{"formula": "Sc3CoSi2", "sg": "Pnma", "xc": "r²SCAN", "avg. Bader vol. (Sc) [Å3]": 11.8, "avg. Bader vol. (Co) [Å3]": 17.6, "avg. Bader vol. (Si) [Å3]": 26.7}